First-principles data

GaN, V(N)-Zn(Ga), charge +1, spin 1/2, about Cs symmetry, nucleus: Ga with 3 N at 1.90 Å, with the most spin, mean of 2 alike
functional: HSE
remark: this charge is never the stable one; the isotropic part lacks core polarization
⁶⁹Ga principal hyperfine coupling constant (smallest in magnitude): 110 MHz
intermediate-magnitude principal value of the ⁶⁹Ga hyperfine tensor: 110 MHz
largest-magnitude principal value of the ⁶⁹Ga hyperfine tensor: 212 MHz